Calculated properties

SrV3O8 in C2/m, (1 1 0)-oriented surface, 14.0 Å thick film
functional: r2SCAN meta-GGA
largest on-site spin moment: 0.804 Bohr magnetons

NbV3O8 in Cm
functional: HSE12
largest on-site spin moment: 1.557 Bohr magnetons

Mg2Sc3MnS8 in R-3m
functional: HSE06 hybrid DFT
largest on-site spin moment: 4.169 Bohr magnetons

Sc2MnPt9 in P4/mmm
functional: HSEsol
largest on-site spin moment: 4.336 Bohr magnetons

Cs2NiCl5 in I4mm, (1 0 0)-oriented surface, 14.4 Å thick film
functional: HSE06 hybrid DFT
largest on-site spin moment: 0.980 Bohr magnetons

Co2NiB in I-4, (1 1 0)-oriented surface, 11.8 Å thick film
functional: HISS
largest on-site spin moment: 2.137 Bohr magnetons

BaMgRu2O8 in I-4
functional: LAK
largest on-site spin moment: 1.045 Bohr magnetons

K6MnTe4 in P63mc
functional: TASK
largest on-site spin moment: 4.522 Bohr magnetons

CaRuO4 in I41
functional: r2SCAN meta-GGA
largest on-site spin moment: 0.905 Bohr magnetons

EuHfS3 in Pnma, (1 0 0)-oriented surface, 14.1 Å thick film
functional: HSE06 hybrid DFT
largest on-site spin moment: 6.913 Bohr magnetons

Ni2FeTaO6 in R3
functional: r2SCAN meta-GGA
largest on-site spin moment: 3.958 Bohr magnetons

Mg5CuNi2O8 in P4/mmm
functional: HSE06 hybrid DFT
remark: doubtful
largest on-site spin moment: 1.728 Bohr magnetons